Simulation summary

According to DFT-r2SCAN, YPtSbO6 in P-31c, No. 163 has a volume of 12.8 Å³/atom.